Relaxed structures from a DFT study of Ga on As's site near the interface of Al2O3 on As-terminated GaAs(001)

They can include metastable forms and reference structures, such as a clean host or a free molecule. Learned potentials proposed many of the starting structures, and made any amorphous part.

A periodic cell (Al56As55Ga49H4O78, charge -1, net moment 1 μB), relaxed in r2SCAN:
242
Lattice="11.3358 0 0 0 11.3358 0 -0.0883 -0.3394 31.3893" pbc="T T T"
As 9.606 3.442 0.027
As 3.609 3.398 0.191
As 1.052 6.448 0.212
As 7.678 7.408 0.196
As 0.912 0.408 0.379
H 11.271 5.455 0.466
As 10.361 10.026 0.536
As 4.927 10.177 0.723
As 6.617 0.627 0.891
Ga 8.62 5.328 1.356
Ga 11.166 2.506 1.605
Ga 2.734 5.245 1.623
Ga 5.385 2.692 1.723
Ga 0.081 8.065 1.764
Ga 5.924 8.127 1.8
Ga 2.816 11.007 1.868
Ga 8.605 10.942 2.06
Ga 4.242 6.705 2.839
As 7.051 4.045 2.97
As 1.321 3.833 3.096
As 9.878 6.692 3.104
As 1.517 9.44 3.231
As 4.16 1.167 3.275
As 9.948 1.164 3.281
As 7.161 9.524 3.381
Ga 11.307 5.286 4.527
Ga 5.6 5.408 4.525
Ga 2.721 2.551 4.645
Ga 8.408 2.601 4.55
Ga 2.981 7.969 4.598
Ga 0.04 10.953 4.604
Ga 5.636 11.009 4.632
Ga 8.553 8.057 4.681
As 7.06 1.123 6.001
As 4.229 3.946 6
As 9.868 3.936 6.011
As 1.406 6.688 5.996
As 9.956 9.546 6.034
As 4.225 9.559 6.03
As 1.394 1.054 6.059
As 7.056 6.696 6.053
Ga 5.628 2.517 7.422
Ga 11.278 2.479 7.424
Ga 2.809 5.315 7.45
Ga 0.026 8.121 7.43
Ga 5.663 8.171 7.44
Ga 8.497 11 7.401
Ga 8.476 5.312 7.474
Ga 2.827 10.979 7.465
As 4.245 1.087 8.863
As 9.886 1.065 8.868
As 1.38 3.884 8.856
As 7.047 3.898 8.875
As 9.911 6.744 8.86
As 4.231 6.755 8.861
As 1.408 9.542 8.868
As 7.085 9.588 8.852
Ga 2.811 2.485 10.281
Ga 8.463 2.482 10.288
Ga 5.649 5.348 10.275
Ga 11.301 5.307 10.272
Ga 2.819 8.15 10.302
Ga 8.493 8.156 10.273
Ga 11.305 10.948 10.265
Ga 5.678 11.019 10.273
As 1.393 1.029 11.663
As 7.091 1.067 11.742
As 4.232 3.941 11.687
As 9.842 3.939 11.701
As 1.389 6.703 11.703
As 7.087 6.738 11.714
As 4.247 9.606 11.677
As 9.875 9.559 11.723
Ga 11.253 2.442 12.999
Ga 5.688 2.566 13.09
Ga 2.805 5.31 13.149
Ga 11.265 8.081 13.099
Ga 5.686 8.214 13.066
Ga 2.837 11.001 13.123
Ga 8.449 5.328 13.225
Ga 8.495 10.976 13.201
As 1.355 3.767 14.424
As 9.952 1.089 14.537
As 4.26 1.187 14.472
As 4.292 6.811 14.493
As 1.383 9.492 14.451
As 7.036 9.54 14.609
As 7.034 3.89 14.674
As 9.904 6.727 14.658
Ga 11.225 5.034 15.898
Ga 2.831 8.178 15.911
Ga 0.114 10.974 15.896
Ga 5.659 11.133 15.899
Ga 2.796 2.493 15.975
Ga 5.487 5.31 16.018
Ga 8.532 2.432 16.075
Ga 8.535 8.224 16.117
As 1.919 6.063 17.003
As 9.586 10.138 17.146
As 3.702 10.199 17.156
As 1.852 0.614 17.389
As 3.698 4.34 17.431
As 7.036 1.023 17.541
As 10.121 3.593 17.499
As 7.046 6.688 17.507
H 5.939 2.11 17.711
H 1.439 6.296 18.421
Al 8.697 5.211 18.596
Al 10.032 9.84 19.419
Al 4.234 10.263 19.508
O 9.734 6.112 19.701
Al 6.389 7.394 19.727
O 10.894 8.328 19.966
O 5.06 8.733 20.022
O 5.301 0.292 20.096
O 8.4 10.135 20.12
O 8.178 4.34 20.159
O 2.227 7.49 20.239
O 2.566 10.311 20.183
Al 7.262 0.13 20.288
O 2.716 1.986 20.276
Al 1.469 0.57 20.428
O 5.469 3.249 20.425
Al 1.183 9.072 20.402
O 0.056 10.653 20.416
O 5.119 6.258 20.454
O 8.248 1.606 20.564
Al 4.433 1.795 20.584
O 0.249 1.962 20.614
O 0.347 4.629 20.633
Al 3.934 7.554 20.713
Al 7.235 3.071 20.821
O 2.834 4.681 20.817
Al 1.539 5.909 20.797
O 7.741 7.746 20.794
Al 9.88 4.759 20.937
Al 9.588 7.421 20.93
Al 1.524 3.265 20.959
Al 4.585 4.699 21.141
Al 9.975 1.662 21.294
Al 7.864 9.241 21.863
O 9.685 3.27 22.076
O 7.198 10.927 22.117
O 9.733 6.056 22.185
O 9.599 8.907 22.151
O 1.057 9.053 22.178
O 1.76 0.623 22.299
O 4.389 1.706 22.354
O 3.754 7.72 22.446
Al 10.927 10.126 22.4
O 10.136 0.404 22.501
O 1.315 6.366 22.517
O 7.001 2.907 22.597
O 1.468 3.442 22.904
O 4.845 4.54 22.855
O 4.145 10.253 22.926
Al 3.396 0.395 23.034
Al 2.062 7.909 23.033
O 6.669 8.528 23.157
Al 4.928 8.817 23.269
Al 8.559 3.065 23.43
Al 5.442 2.606 23.457
Al 1.333 1.798 23.6
Al 1.299 5.062 23.722
Al 7.503 0.227 23.754
Al 9.531 5.936 23.916
O 8.627 1.549 24.238
O 11.199 10.333 24.2
O 6.004 0.941 24.371
O 8.478 4.515 24.372
O 8.744 7.401 24.447
O 2.739 1.13 24.511
Al 10.036 0.409 24.556
O -0.05 1.797 24.633
Al 4.598 5.068 24.593
O 2.755 5.617 24.59
O 8.649 10.414 24.552
O 11.093 5.377 24.665
O 2.054 8.492 24.682
Al 6.732 7.673 24.811
O 4.917 8.247 24.936
O 4.941 3.327 24.951
O 6.28 5.942 25.012
Al 9.113 8.891 25.337
Al 0.773 9.526 25.418
Al 7.49 4.907 25.848
Al 3.481 9.011 25.822
Al 5.609 0.376 26.016
O 4.252 10.6 25.954
Al 2.856 0.561 26.212
O 7.554 8.542 26.239
O 10.719 8.745 26.293
Al -0.046 1.977 26.43
Al 2.733 6.036 26.391
O 1.911 10.357 26.404
O 10.279 0.493 26.508
O 4.159 5.056 26.48
Al 10.815 5.136 26.522
O 8.978 5.645 26.597
Al 4.722 3.394 26.732
O 4.457 1.525 26.843
O 1.696 1.895 26.805
O 6.997 0.071 26.934
O 10.578 3.471 26.959
O 6.546 3.846 26.966
O 1.146 5.605 26.967
O 3.169 7.687 26.973
Al 7.678 8.406 27.963
Al 11.096 8.669 28.122
Al 10.303 0.281 28.288
O 3.747 3.175 28.401
Al 8.816 5.696 28.384
O 7.362 6.732 28.41
Al 1.72 2.368 28.555
O 10.543 5.535 28.609
O 9.374 8.571 28.604
Al 6.939 0.137 28.656
O 11.18 1.759 28.679
Al 6.809 3.59 28.744
O 1.041 7.624 28.68
O 0.186 10.325 28.661
Al 4.438 1.422 28.782
Al 2.964 7.71 28.772
O 8.478 4.053 28.869
Al 1.038 5.744 28.934
O 5.136 -0.22 28.988
O 2.647 0.88 29.012
O 6.24 1.946 28.985
Al 10.512 3.531 29.047
O 8.786 -0.044 29.134
O 1.034 3.888 29.132
O 2.909 5.896 29.08
O 7.058 9.518 29.202
O 4.83 7.787 29.298
O 5.659 4.869 29.425
O 2.95 9.434 29.37
Al 1.751 10.742 29.545
Al 3.899 4.484 29.646
Al 6.114 6.587 29.731
Al 4.777 9.556 29.733
Al 8.747 9.643 30.001
H 6.911 0.486 30.828

A periodic cell (Al56As55Ga49H4O78), relaxed in HSE06:
242
Lattice="11.3358 0 0 0 11.3358 0 -0.0883 -0.3394 31.3893" pbc="T T T"
As 9.574 3.459 0.037
As 3.569 3.397 0.169
As 1.015 6.43 0.18
As 7.714 7.476 0.163
As 0.911 0.401 0.395
H 11.235 5.44 0.451
As 10.371 10.044 0.547
As 4.95 10.229 0.7
As 6.627 0.672 0.892
Ga 8.621 5.389 1.332
Ga 11.156 2.522 1.596
Ga 2.675 5.218 1.572
Ga 5.342 2.722 1.709
Ga 0.086 8.06 1.735
Ga 5.984 8.205 1.754
Ga 2.835 11.007 1.856
Ga 8.614 10.976 2.056
Ga 4.264 6.716 2.667
As 6.943 4.176 2.95
As 1.311 3.839 3.098
As 9.88 6.711 3.099
As 1.614 9.357 3.2
As 4.156 1.176 3.269
As 9.951 1.19 3.291
As 7.174 9.56 3.384
Ga 11.298 5.295 4.521
Ga 2.711 2.55 4.637
Ga 8.374 2.657 4.557
Ga 0.074 10.936 4.604
Ga 5.638 11.035 4.625
Ga 5.567 5.452 4.69
Ga 3.035 7.924 4.722
Ga 8.565 8.08 4.672
As 7.057 1.146 6
As 4.188 3.941 6.037
As 9.863 3.956 6.014
As 1.397 6.665 6.021
As 9.967 9.555 6.032
As 1.399 1.056 6.061
As 7.078 6.752 6.094
As 4.26 9.58 6.053
Ga 5.639 2.523 7.447
Ga 11.271 2.482 7.432
Ga 0.03 8.14 7.45
Ga 8.507 11.021 7.406
Ga 2.792 5.315 7.509
Ga 8.486 5.319 7.505
Ga 5.674 8.202 7.498
Ga 2.824 10.99 7.487
As 4.247 1.096 8.876
As 9.887 1.076 8.88
As 1.365 3.877 8.883
As 7.048 3.911 8.892
As 4.232 6.767 8.883
As 9.92 6.758 8.875
As 1.412 9.552 8.884
As 7.104 9.617 8.877
Ga 2.811 2.488 10.308
Ga 8.465 2.492 10.311
Ga 11.299 5.314 10.301
Ga 5.651 5.359 10.302
Ga 2.821 8.16 10.331
Ga 8.502 8.17 10.298
Ga -0.03 10.958 10.287
Ga 5.683 11.037 10.301
As 1.394 1.034 11.683
As 4.233 3.947 11.703
As 9.839 3.95 11.722
As 1.393 6.71 11.722
As 7.094 6.748 11.728
As 4.248 9.619 11.694
As 9.881 9.571 11.742
As 7.096 1.078 11.764
Ga 11.254 2.45 13.02
Ga 5.691 2.576 13.113
Ga 11.267 8.088 13.12
Ga 5.693 8.226 13.08
Ga 2.81 5.317 13.173
Ga 2.838 11.009 13.151
Ga 8.499 10.984 13.228
Ga 8.448 5.337 13.252
As 1.36 3.774 14.44
As 4.262 1.195 14.491
As 4.303 6.819 14.5
As 1.385 9.496 14.468
As 9.958 1.095 14.558
As 7.04 9.545 14.627
As 7.039 3.894 14.695
As 9.905 6.738 14.677
Ga 11.225 5.042 15.911
Ga 2.839 8.179 15.917
Ga 0.113 10.973 15.92
Ga 5.663 11.139 15.916
Ga 2.796 2.498 15.995
Ga 5.494 5.318 16.031
Ga 8.537 2.433 16.1
Ga 8.539 8.232 16.143
As 1.931 6.069 16.994
As 3.693 10.21 17.155
As 9.553 10.179 17.157
As 1.863 0.608 17.402
As 3.693 4.359 17.432
As 10.136 3.592 17.514
As 7.054 6.684 17.516
As 7.034 1.03 17.559
H 5.937 2.117 17.726
H 1.473 6.341 18.408
Al 8.701 5.203 18.601
Al 10.022 9.837 19.426
Al 4.223 10.252 19.509
O 9.732 6.105 19.708
Al 6.379 7.384 19.735
O 10.882 8.327 19.958
O 5.043 8.715 20.012
O 5.294 0.279 20.098
O 8.389 10.126 20.122
O 8.182 4.328 20.156
O 2.214 7.471 20.249
O 2.554 10.293 20.179
Al 7.258 0.124 20.292
O 2.714 1.974 20.28
Al 1.469 0.557 20.435
O 5.468 3.235 20.429
Al 1.171 9.06 20.406
O 0.05 10.643 20.427
O 5.111 6.247 20.461
O 8.25 1.594 20.567
Al 4.43 1.783 20.589
O 0.25 1.949 20.62
O 0.349 4.618 20.637
Al 3.923 7.541 20.713
Al 7.239 3.06 20.816
O 2.833 4.665 20.824
Al 1.541 5.892 20.816
O 7.732 7.739 20.796
Al 9.88 4.752 20.938
Al 9.58 7.414 20.93
Al 1.522 3.251 20.961
Al 4.583 4.684 21.143
Al 9.975 1.653 21.297
Al 7.86 9.236 21.858
O 9.682 3.261 22.071
O 9.592 8.899 22.144
O 7.195 10.918 22.116
O 9.733 6.048 22.186
O 1.046 9.038 22.179
O 1.766 0.611 22.3
O 4.387 1.697 22.357
O 3.753 7.717 22.445
Al 10.921 10.113 22.391
O 10.137 0.395 22.504
O 1.318 6.356 22.528
O 7 2.899 22.589
O 1.463 3.431 22.905
O 4.841 4.516 22.856
O 4.13 10.242 22.946
Al 3.399 0.39 23.042
Al 2.063 7.903 23.028
O 6.667 8.525 23.159
Al 4.926 8.812 23.27
Al 5.441 2.61 23.445
Al 8.555 3.056 23.419
Al 1.331 1.786 23.586
Al 7.5 0.223 23.747
Al 1.3 5.047 23.721
Al 9.532 5.923 23.914
O 8.626 1.542 24.228
O 11.186 10.312 24.196
O 6.002 0.931 24.362
O 8.475 4.503 24.362
O 8.752 7.39 24.447
Al 10.03 0.396 24.531
O 2.728 1.131 24.512
O 8.646 10.412 24.547
O -0.052 1.779 24.62
Al 4.602 5.055 24.591
O 2.756 5.595 24.588
O 11.092 5.353 24.665
O 2.052 8.479 24.678
Al 6.736 7.67 24.805
O 4.921 8.245 24.937
O 4.976 3.325 24.953
O 6.282 5.94 25.004
Al 9.12 8.888 25.321
Al 0.772 9.514 25.407
Al 7.486 4.9 25.829
Al 3.478 9.003 25.809
Al 5.599 0.368 26
O 4.24 10.595 25.953
Al 2.848 0.546 26.203
O 7.568 8.534 26.232
O 10.721 8.743 26.292
Al -0.05 1.962 26.397
Al 2.736 6.027 26.377
O 1.908 10.341 26.396
O 10.278 0.495 26.517
O 4.16 5.048 26.468
Al 10.82 5.111 26.512
O 8.985 5.614 26.581
Al 4.74 3.394 26.727
O 4.447 1.518 26.827
O 1.672 1.857 26.828
O 6.983 0.063 26.92
O 10.596 3.448 26.974
O 6.554 3.856 26.971
O 1.149 5.591 26.96
O 3.169 7.677 26.966
Al 7.697 8.403 27.951
Al 11.103 8.67 28.112
Al 10.298 0.275 28.291
O 3.826 3.179 28.393
Al 8.818 5.672 28.356
O 7.385 6.729 28.405
Al 6.938 0.133 28.634
Al 1.646 2.316 28.577
O 10.543 5.517 28.595
O 9.385 8.575 28.606
Al 4.446 1.424 28.746
O 11.157 1.745 28.741
Al 6.807 3.586 28.741
O 1.042 7.616 28.673
O 0.19 10.324 28.67
Al 2.962 7.703 28.76
O 8.479 4.043 28.873
Al 1.044 5.728 28.899
O 5.138 -0.217 28.981
O 2.649 0.886 29.032
O 6.255 1.936 28.977
Al 10.505 3.534 29.037
O 8.779 -0.055 29.135
O 1.033 3.874 29.129
O 2.91 5.891 29.077
O 7.058 9.509 29.186
O 4.832 7.785 29.298
O 2.956 9.426 29.374
O 5.68 4.878 29.454
Al 1.759 10.734 29.542
Al 3.914 4.485 29.625
Al 6.13 6.6 29.716
Al 4.787 9.554 29.71
Al 8.744 9.631 29.994
H 6.914 0.549 30.835

A periodic cell (Al56As55Ga49H4O78, charge -1, net moment 1 μB), relaxed in HSE06:
242
Lattice="11.3358 0 0 0 11.3358 0 -0.0883 -0.3394 31.3893" pbc="T T T"
As 9.598 3.442 0.007
As 3.596 3.382 0.177
As 1.034 6.429 0.197
As 7.702 7.44 0.175
As 0.905 0.402 0.377
H 11.25 5.445 0.467
As 10.373 10.037 0.533
As 4.937 10.187 0.723
As 6.615 0.628 0.886
Ga 8.634 5.345 1.334
Ga 11.168 2.516 1.59
Ga 2.728 5.237 1.601
Ga 5.385 2.703 1.711
Ga 0.089 8.067 1.747
Ga 5.947 8.134 1.785
Ga 2.819 11.009 1.864
Ga 8.611 10.951 2.053
Ga 4.247 6.709 2.808
As 7.055 4.061 2.951
As 1.323 3.834 3.087
As 9.884 6.699 3.092
As 1.524 9.437 3.223
As 4.166 1.173 3.264
As 9.957 1.173 3.272
As 7.168 9.534 3.374
Ga 8.408 2.612 4.537
Ga 11.311 5.29 4.52
Ga 5.607 5.412 4.528
Ga 2.725 2.553 4.639
Ga 2.992 7.968 4.602
Ga 0.048 10.956 4.592
Ga 5.639 11.017 4.624
Ga 8.56 8.063 4.675
As 7.065 1.131 5.994
As 9.87 3.942 6.005
As 4.231 3.95 5.998
As 1.408 6.69 5.993
As 4.232 9.567 6.028
As 9.961 9.554 6.029
As 1.398 1.057 6.055
As 7.063 6.705 6.053
Ga 5.632 2.521 7.42
Ga 11.28 2.483 7.421
Ga 0.031 8.128 7.428
Ga 5.668 8.179 7.441
Ga 8.501 11.008 7.397
Ga 2.811 5.319 7.451
Ga 8.482 5.318 7.475
Ga 2.832 10.985 7.465
As 4.25 1.093 8.865
As 9.89 1.071 8.87
As 1.383 3.887 8.858
As 7.051 3.903 8.876
As 4.234 6.761 8.863
As 9.918 6.751 8.862
As 1.411 9.548 8.87
As 7.09 9.595 8.854
Ga 2.815 2.49 10.286
Ga 8.467 2.488 10.293
Ga -0.029 5.312 10.277
Ga 5.654 5.353 10.279
Ga 2.823 8.155 10.307
Ga 8.498 8.162 10.276
Ga -0.027 10.954 10.27
Ga 5.682 11.025 10.278
As 1.397 1.035 11.671
As 4.236 3.946 11.694
As 9.845 3.947 11.709
As 1.394 6.709 11.711
As 7.094 6.742 11.718
As 4.248 9.613 11.685
As 9.878 9.567 11.73
As 7.095 1.071 11.751
Ga 11.255 2.448 13.008
Ga 5.692 2.57 13.099
Ga 11.267 8.087 13.106
Ga 5.694 8.221 13.069
Ga 2.839 11.008 13.136
Ga 2.811 5.316 13.16
Ga 8.452 5.334 13.237
Ga 8.499 10.982 13.214
As 1.359 3.774 14.436
As 4.264 1.192 14.487
As 4.303 6.818 14.497
As 1.384 9.498 14.462
As 9.957 1.095 14.553
As 7.039 9.545 14.622
As 7.04 3.892 14.688
As 9.906 6.736 14.672
Ga 11.225 5.042 15.908
Ga 2.837 8.178 15.91
Ga 0.113 10.975 15.914
Ga 5.663 11.137 15.915
Ga 2.797 2.497 15.988
Ga 5.494 5.315 16.024
Ga 8.537 2.434 16.096
Ga 8.538 8.232 16.135
As 1.934 6.066 16.996
As 3.69 10.21 17.159
As 9.557 10.175 17.158
As 1.863 0.61 17.403
As 3.696 4.355 17.431
As 10.131 3.598 17.516
As 7.052 6.685 17.52
As 7.035 1.027 17.563
H 5.938 2.114 17.736
H 1.48 6.336 18.412
Al 8.7 5.208 18.61
Al 10.022 9.841 19.43
Al 4.22 10.259 19.512
O 9.731 6.11 19.72
Al 6.377 7.389 19.738
O 10.88 8.331 19.968
O 5.04 8.721 20.017
O 5.291 0.285 20.104
O 8.39 10.132 20.127
O 8.18 4.334 20.167
O 2.553 10.299 20.188
Al 7.26 0.13 20.292
O 2.712 1.98 20.292
O 2.211 7.475 20.257
Al 1.466 0.564 20.445
O 5.467 3.242 20.439
Al 1.168 9.067 20.415
O 0.05 10.649 20.431
O 5.107 6.254 20.468
O 8.248 1.602 20.574
Al 4.429 1.789 20.596
O 0.247 1.956 20.629
O 0.346 4.624 20.651
Al 3.921 7.548 20.72
Al 7.238 3.066 20.829
O 2.831 4.67 20.836
Al 1.539 5.897 20.828
O 7.729 7.746 20.802
Al 9.577 7.42 20.94
Al 1.519 3.256 20.979
Al 9.876 4.759 20.951
Al 4.582 4.691 21.154
Al 9.973 1.66 21.308
Al 7.857 9.243 21.867
O 9.678 3.268 22.083
O 7.197 10.926 22.121
O 9.727 6.055 22.198
O 9.589 8.905 22.152
O 1.042 9.043 22.186
O 1.762 0.621 22.311
O 4.388 1.702 22.364
Al 10.917 10.121 22.404
O 10.135 0.401 22.511
O 1.316 6.361 22.539
O 3.749 7.725 22.451
O 7 2.904 22.602
O 1.46 3.437 22.92
O 4.843 4.527 22.866
O 4.133 10.25 22.938
Al 3.396 0.395 23.046
Al 2.059 7.908 23.038
O 6.662 8.532 23.164
Al 4.923 8.82 23.278
Al 8.555 3.063 23.435
Al 5.442 2.607 23.46
Al 1.33 1.791 23.61
Al 1.295 5.055 23.74
Al 7.506 0.228 23.755
Al 9.526 5.93 23.93
O 8.629 1.547 24.238
O 11.19 10.323 24.204
O 6.008 0.938 24.373
O 8.468 4.512 24.375
O 2.736 1.131 24.517
O 8.744 7.4 24.453
Al 10.035 0.405 24.561
O -0.049 1.785 24.646
Al 4.597 5.059 24.603
O 2.754 5.604 24.6
O 8.648 10.416 24.555
O 11.086 5.365 24.676
O 2.051 8.49 24.684
Al 6.73 7.676 24.815
O 4.917 8.254 24.943
O 4.956 3.325 24.959
O 6.276 5.946 25.015
Al 9.114 8.893 25.335
Al 0.771 9.523 25.418
Al 7.482 4.909 25.85
Al 3.474 9.015 25.823
Al 5.606 0.377 26.016
O 4.248 10.604 25.956
Al 2.857 0.556 26.214
O 7.56 8.542 26.239
O 10.719 8.746 26.294
Al -0.045 1.965 26.442
Al 2.734 6.031 26.397
O 1.917 10.347 26.397
O 10.279 0.488 26.516
O 4.158 5.049 26.478
Al 10.814 5.125 26.535
O 8.976 5.63 26.594
Al 4.728 3.392 26.736
O 4.455 1.524 26.842
O 1.695 1.882 26.812
O 6.989 0.072 26.934
O 10.584 3.46 26.974
O 6.543 3.852 26.972
O 1.146 5.6 26.966
O 3.168 7.684 26.97
Al 7.688 8.404 27.961
Al 11.097 8.667 28.121
Al 10.303 0.274 28.294
O 3.761 3.174 28.396
Al 8.812 5.685 28.378
O 7.366 6.731 28.402
Al 1.718 2.355 28.558
O 10.542 5.527 28.591
O 9.379 8.568 28.604
Al 6.938 0.128 28.652
O 11.186 1.748 28.683
Al 6.8 3.593 28.748
O 1.042 7.621 28.676
O 0.189 10.32 28.662
Al 4.443 1.422 28.778
Al 2.963 7.708 28.768
O 8.464 4.058 28.877
Al 1.039 5.739 28.923
O 5.138 -0.221 28.991
O 2.653 0.876 29.013
O 6.239 1.947 28.983
Al 10.524 3.526 29.041
O 8.785 -0.051 29.134
O 1.039 3.882 29.124
O 2.909 5.896 29.074
O 7.063 9.515 29.192
O 4.827 7.791 29.299
O 5.658 4.878 29.437
O 2.949 9.431 29.372
Al 1.752 10.74 29.544
Al 3.898 4.484 29.642
Al 6.118 6.597 29.724
Al 4.772 9.557 29.734
Al 8.746 9.634 30
H 6.91 0.489 30.825

A periodic cell (Al56As55Ga49H4O78, charge -1, net moment 1 μB), relaxed in HSE06:
242
Lattice="11.3358 0 0 0 11.3358 0 -0.0883 -0.3394 31.3893" pbc="T T T"
As 9.682 3.546 0.024
As 3.581 3.414 0.201
As 7.707 7.49 0.159
As 1.718 7.026 0.269
As 0.907 0.415 0.378
As 10.387 10.043 0.546
As 4.935 10.206 0.723
As 6.622 0.645 0.876
Ga 8.714 5.427 1.324
Ga 11.218 2.567 1.59
Ga 5.41 2.736 1.703
Ga 2.833 5.276 1.659
Ga 0.181 8.135 1.811
Ga 5.966 8.175 1.8
Ga 2.83 11.048 1.871
Ga 8.635 10.991 2.05
As 7.1 4.106 2.926
Ga 4.323 6.74 2.891
As 1.356 3.895 3.087
As 9.946 6.747 3.087
As 4.193 1.215 3.262
As 9.982 1.224 3.261
As 1.551 9.53 3.297
As 7.196 9.581 3.376
Ga 8.437 2.659 4.528
Ga 0.01 5.333 4.536
Ga 2.76 2.605 4.634
Ga 5.691 5.41 4.563
Ga 3.039 8.026 4.615
Ga 0.064 11.034 4.622
Ga 5.665 11.061 4.629
Ga 8.604 8.118 4.666
As 7.095 1.177 5.993
As 4.263 3.987 6.009
As 9.896 3.984 6.009
As 1.442 6.741 5.998
As 4.265 9.622 6.047
As 9.988 9.604 6.039
As 1.429 1.124 6.069
As 7.117 6.754 6.059
Ga 11.305 2.534 7.433
Ga 5.661 2.555 7.428
Ga 0.057 8.168 7.432
Ga 5.7 8.22 7.443
Ga 8.521 11.05 7.403
Ga 2.838 5.364 7.454
Ga 8.517 5.358 7.487
Ga 2.857 11.034 7.473
As 4.275 1.133 8.876
As 9.914 1.111 8.873
As 1.41 3.933 8.867
As 7.078 3.941 8.88
As 4.264 6.8 8.865
As 9.948 6.79 8.871
As 1.436 9.589 8.872
As 7.116 9.634 8.862
Ga 2.836 2.527 10.291
Ga 8.488 2.521 10.297
Ga -0.005 5.349 10.286
Ga 5.675 5.386 10.281
Ga 2.845 8.191 10.306
Ga 8.52 8.196 10.28
Ga -0.007 10.988 10.272
Ga 5.702 11.057 10.284
As 1.416 1.067 11.673
As 4.257 3.979 11.699
As 9.866 3.978 11.713
As 1.418 6.743 11.716
As 7.114 6.773 11.721
As 4.268 9.644 11.688
As 9.899 9.598 11.733
As 7.116 1.102 11.755
Ga 11.271 2.473 13.011
Ga 5.708 2.596 13.101
Ga 11.283 8.114 13.108
Ga 5.71 8.247 13.069
Ga 2.853 11.035 13.137
Ga 2.827 5.342 13.163
Ga 8.467 5.359 13.239
Ga 8.515 11.006 13.215
As 1.375 3.797 14.437
As 4.277 1.216 14.489
As 4.319 6.841 14.497
As 1.398 9.523 14.462
As 9.972 1.115 14.554
As 7.053 9.567 14.623
As 7.055 3.914 14.689
As 9.92 6.76 14.673
Ga 11.235 5.061 15.906
Ga 2.849 8.199 15.906
Ga 0.125 10.993 15.916
Ga 5.673 11.156 15.913
Ga 2.808 2.517 15.991
Ga 5.504 5.334 16.022
Ga 8.546 2.448 16.093
Ga 8.548 8.251 16.137
As 1.943 6.087 16.991
As 3.701 10.225 17.156
As 9.569 10.191 17.161
As 1.873 0.624 17.404
As 3.705 4.377 17.431
As 10.144 3.607 17.51
As 7.058 6.695 17.518
As 7.042 1.042 17.562
H 5.945 2.128 17.731
H 1.49 6.361 18.405
Al 8.694 5.199 18.598
Al 10.014 9.83 19.43
Al 4.212 10.243 19.511
O 9.72 6.097 19.713
Al 6.363 7.375 19.737
O 10.869 8.317 19.967
O 5.026 8.703 20.017
O 5.287 0.268 20.102
O 8.379 10.11 20.123
O 8.173 4.312 20.152
O 2.542 10.281 20.184
Al 7.252 0.11 20.294
O 2.703 1.963 20.293
O 2.201 7.458 20.262
Al 1.458 0.546 20.444
O 5.457 3.223 20.433
Al 1.159 9.049 20.418
O 0.041 10.632 20.436
O 5.096 6.237 20.47
O 8.243 1.58 20.574
Al 4.421 1.769 20.594
O 0.238 1.937 20.628
O 0.336 4.606 20.648
Al 3.91 7.532 20.727
Al 7.23 3.046 20.819
O 2.819 4.652 20.835
Al 1.528 5.879 20.828
O 7.712 7.728 20.807
Al 9.865 4.74 20.938
Al 9.562 7.405 20.933
Al 1.509 3.238 20.977
Al 4.571 4.671 21.148
Al 9.965 1.639 21.307
Al 7.841 9.219 21.873
O 9.667 3.248 22.078
O 7.186 10.903 22.12
O 9.705 6.037 22.182
O 9.575 8.885 22.151
O 1.033 9.022 22.19
O 1.751 0.6 22.309
O 4.378 1.678 22.361
Al 10.906 10.098 22.403
O 10.126 0.38 22.512
O 1.3 6.341 22.538
O 3.735 7.702 22.459
O 6.988 2.877 22.592
O 1.448 3.414 22.92
O 4.829 4.499 22.86
O 4.118 10.228 22.937
Al 3.384 0.374 23.046
Al 2.045 7.885 23.046
O 6.64 8.514 23.175
Al 4.9 8.798 23.295
Al 8.541 3.036 23.426
Al 5.431 2.585 23.452
Al 1.315 1.768 23.607
Al 1.285 5.033 23.736
Al 7.489 0.204 23.755
Al 9.496 5.907 23.906
O 8.614 1.523 24.236
O 11.171 10.292 24.205
O 5.991 0.908 24.371
O 8.445 4.487 24.363
O 8.727 7.375 24.447
O 2.722 1.111 24.517
Al 10.017 0.375 24.557
O -0.063 1.751 24.646
Al 4.58 5.033 24.595
O 11.054 5.328 24.642
O 2.746 5.588 24.595
O 8.63 10.391 24.553
O 2.031 8.455 24.697
Al 6.708 7.652 24.82
O 4.956 3.301 24.954
O 6.258 5.922 25.008
O 4.893 8.225 24.958
Al 9.096 8.866 25.331
Al 0.75 9.493 25.422
Al 7.456 4.878 25.837
Al 3.447 8.982 25.855
Al 5.589 0.342 26.013
O 4.228 10.572 25.957
Al 2.84 0.526 26.21
O 7.546 8.512 26.238
O 10.696 8.719 26.297
Al -0.067 1.925 26.438
Al 2.737 6.017 26.403
O 1.897 10.322 26.397
O 10.259 0.451 26.523
O 4.148 5.019 26.466
Al 10.769 5.076 26.474
O 8.953 5.596 26.58
Al 4.721 3.363 26.731
O 4.439 1.494 26.831
O 1.671 1.842 26.819
O 6.971 0.038 26.933
O 1.114 5.554 26.887
O 10.559 3.423 26.955
O 6.532 3.827 26.973
O 3.137 7.662 27.014
Al 7.671 8.374 27.96
Al 11.069 8.634 28.124
Al 10.278 0.234 28.305
O 3.779 3.142 28.394
Al 8.794 5.656 28.364
O 7.347 6.699 28.399
Al 1.675 2.308 28.564
O 10.527 5.49 28.572
O 9.357 8.529 28.612
Al 6.922 0.084 28.652
O 11.152 1.721 28.691
Al 6.786 3.563 28.748
O 0.987 7.544 28.662
O 0.174 10.284 28.668
Al 4.434 1.392 28.761
Al 1.024 5.666 28.754
O 8.457 4.025 28.871
Al 2.909 7.659 28.853
O 5.119 -0.251 28.987
O 2.639 0.861 29.028
O 6.231 1.914 28.979
Al 10.494 3.51 29.034
O 2.861 5.81 28.979
O 8.763 -0.104 29.146
O 1.017 3.856 29.093
O 7.031 9.477 29.185
O 4.785 7.743 29.345
O 5.652 4.855 29.447
O 2.927 9.416 29.352
Al 3.888 4.453 29.628
Al 1.737 10.717 29.554
Al 6.106 6.576 29.738
Al 4.741 9.526 29.734
Al 8.712 9.569 30.033
H 6.91 0.502 30.814
H 0.548 5.857 30.911
